Simulation summary

We ran r2SCAN+rVV10 on monoclinic As2Se3(010) covered by monoclinic SrBiO3(10-1) and found that its W_sep is 0.54 J/m^2, its minimum distance across the interface d_min is 1.73 Å and its interface dipole barrier is -0.98 eV. When chalcopyrite AgAlTe2(110) covered by cubic ZnTe(110) is calculated with r2SCAN+rVV10, the W_sep is 0.83 J/m^2, the closest atomic contact across the interface is 2.60 Å and the interface dipole potential step is -0.11 eV. When tetragonal HgCdTe2(100) [zincblende (110)] covered by rhombohedral Al2O3(01-12) is calculated with r2SCAN+rVV10, the W_sep is 0.54 J/m^2, the minimum distance across the interface d_min is 2.37 Å and the interface dipole barrier is -0.07 eV. We ran r2SCAN+rVV10 on CuPd(110) on B-ended HfB2(0001) (aluminium diboride structure) and found that its W_sep is 4.28 J/m^2, its work of adhesion W_ad (at most 2γ_metal) is 3.90 J/m^2, its wetting angle is 0 degrees and its interlayer distance at the interface is 1.80 Å. We ran r2SCAN+rVV10 on R-3m NaYS2(10-14) on Fm-3m PbF2(110) and found that its W_sep is 0.83 J/m^2, its minimum distance across the interface d_min is 2.22 Å and its interface dipole barrier is 0.92 eV. We ran r2SCAN+rVV10 on cubic GaP(110) covered by rock-salt NbN(100) (remark: this method failed a lab check: work of separation) and found that its W_sep is 1.21 J/m^2. When TiN(001) on TeO2(101) (paratellurite structure) is calculated with r2SCAN+rVV10 (remark: this method failed its lab check), the W_sep is 1.30 J/m^2, the work of adhesion W_ad (at most 2γ_metal) is 1.30 J/m^2 and the wetting angle is 106 degrees. When Pm-3m ScAl3(100) on Pna21 BiInO3(110) is calculated with r2SCAN+rVV10 (remark: this method failed a lab check: work of separation), the W_sep is 2.70 J/m^2. When monoclinic Ag2SiS3(10-1) covered by rhombohedral MoS2(0001) is calculated with r2SCAN+rVV10, the W_sep is 0.22 J/m^2, the minimum distance across the interface d_min is 2.59 Å and the interface dipole barrier is -0.28 eV. When α-Ti3AlC2(0001) covered by face-centered cubic Al(111) is calculated with r2SCAN+rVV10, the W_sep is 3.64 J/m^2, the minimum distance across the interface d_min is 2.68 Å and the contact potential difference V_CPD is -0.71 eV. We ran r2SCAN+rVV10 on Pm-3n W(100) on P21 HfZrO4(001) [ferroelectric hafnia (100)] (remark: this method failed a lab check: work of separation) and found that its W_sep is 2.78 J/m^2. We ran r2SCAN+rVV10 on tetragonal Mo2N(001) covered by orthorhombic FeAl3Si2(001) and found that its W_sep is 3.70 J/m^2, its minimum distance across the interface d_min is 2.65 Å and its contact potential difference V_CPD is 0.91 eV.